DFT results

DFT (PBEsol) predicts that an Au_Cu center in Ca3Pt3Cu [Cmcm] (on 1 of 6 sublattice sites) has a substitution energy E_sub of -0.41 eV. MACE-MPA-0 (machine-learned potential) predicts that a Ga_Zn center in BeZnSi2P4 [I-4] (on 1 of 4 sublattice sites) has a substitution energy E_sub of 0.14 eV. DFT (r2SCAN) predicts that a Ni_Pd center in PdAu2Sn3 [R-3c] (on 1 of 4 sublattice sites) has a substitution energy E_sub of 0.79 eV. BEEF-vdW predicts that an As_N center (site 1 of 3) in In2Al2N3P [Pm] (on 1 of 12 sublattice sites) (remark: doubtful: it includes the strain energy of another functional's geometry) has a substitution energy E_sub of 0.01 eV. DFT (r2SCAN) predicts that a Se_Ni center in 2H-barium nickel trioxide [P6_3/mmc] (on 1 of 6 sublattice sites) (remark: doubtful) has a substitution energy E_sub of 1.27 eV. MACE-MPA-0+D3(BJ) (machine-learned potential) gives a Cl_S center in CsCuS [Cmcm] (on 1 of 12 sublattice sites) a substitution energy E_sub of -0.10 eV. DFT (PBEsol) gives a Cu_Ag center in La6AuAg [C2/m] (on 1 of 4 sublattice sites) a substitution energy E_sub of 0.24 eV. DFT (r2SCAN) predicts that a Bi_Se center (site 1 of 3) in Hf2Ti2S5Se3 [Pm] (on 1 of 6 sublattice sites) (remark: doubtful: it includes the strain energy of another functional's geometry) has a substitution energy E_sub of 2.56 eV. DFT (LDA) predicts that a Ba_K center in K2HfNbO6 [Fm-3m] (on 1 of 8 sublattice sites) (remark: doubtful: it includes the strain energy of another functional's geometry) has a substitution energy E_sub of -4.72 eV. r2SCAN+rVV10 predicts that a Cl_F center in CrNiF6 [R-3] (on 1 of 24 sublattice sites) has a substitution energy E_sub of 2.63 eV. DFT (r2SCAN) gives Al substituting for As in PtPd5As [P4/mmm] (1 in 4) a substitution energy E_sub of -0.77 eV. rMS-RPBEl gives an Au_Cu center in Nb2Ni9Cu [P4/mmm] (on 1 of 4 sublattice sites) (remark: doubtful: it includes the strain energy of another functional's geometry) a substitution energy E_sub of 0.14 eV. N12 predicts that a Pb_Al center in Ta3Al2C [P4_132] (on 1 of 8 sublattice sites) (remark: doubtful) has a substitution energy E_sub of 2.76 eV. hybrid DFT (HSE06) gives a Na_Cu center (site 1 of 2) in kesterite CZGeS (on 1 of 10 sublattice sites) a substitution energy E_sub of -0.80 eV. hybrid DFT (HSE06) predicts that an Au_Cr center in A15 Cr3Ge (on 1 of 24 sublattice sites) has a substitution energy E_sub of 2.03 eV. DFT (LDA) gives an Au_Mg center in rocksaline MgMoN2 (on 1 of 8 sublattice sites) (remark: doubtful: it includes the strain energy of another functional's geometry) a substitution energy E_sub of 7.05 eV. BLYP predicts that Hf substituting for Nb in NbW7 [P4/mmm] (1 in 4) (remark: doubtful: it includes the strain energy of another functional's geometry) has a substitution energy E_sub of 0.09 eV. DFT (LDA) gives a Hg_In center (site 2 of 2) in Zn3In2Se6 [R3] (on 1 of 6 sublattice sites) (remark: doubtful: it includes the strain energy of another functional's geometry) a substitution energy E_sub of 1.47 eV. r2SCAN+rVV10 gives a Fe_V center in VPt2S6 [P-3m1] (on 1 of 4 sublattice sites) a substitution energy E_sub of 2.06 eV. DFT (r2SCAN) gives a Pd_Mg center in chalcopyrite magnesium germanium diphosphide (on 1 of 8 sublattice sites) a substitution energy E_sub of 1.52 eV. MACE-MPA-0 (machine-learned potential) predicts that a Bi_Te center (next to 2 V and 1 Zr) in a sheet of ZrV2Te6 (on 1 of 18 sublattice sites) has a substitution energy E_sub of 1.11 eV. hybrid DFT (HSE06) predicts that a Sb_Bi center in RbInBiH [R3m] (on 1 of 8 sublattice sites) has a substitution energy E_sub of -0.26 eV. hybrid DFT (HSE06) predicts that S substituting for Sb in Y3Cu3Sb4 [I-43d] (1 in 16) (remark: doubtful) has a substitution energy E_sub of 0.33 eV. DFT (PBEsol) gives a Cl_O center (4-fold site) in orthorhombic lanthanum titanium trioxide (on 1 of 24 sublattice sites) a substitution energy E_sub of 4.95 eV.